Computed values

Z phase (NbCrN), point defect P(N), site fraction 1/8
functional: vdW-DF3-opt1
remark: doubtful: it includes the strain energy of another functional's geometry
substitutional energy: 4.42 eV

TaSn2S4Se2 (P-3m1), point defect Al(Sn), site fraction 1/8
functional: HSE06+D3(BJ)
remark: doubtful: it includes the strain energy of another functional's geometry
substitutional energy: -1.01 eV